Formula; Symmetry; System; Method; Surface energy [J/m2]
sodium copper vanadium sulfide (NaCu5V2S8); P-42m; (001) facet; r2SCAN; 0.1
copper silicide (Cu3Si); Pmmn; (001) facet; r2SCAN; 1.2